PtCo$_{2}$ [Cmcm, orthorhombic] | WC | magnetization M 1.29 Bohr magnetons per atom